Simulation summary

hexagonal AlSc3O (No. 194) was studied in PBEsol, where its B_0 equals 95 GPa.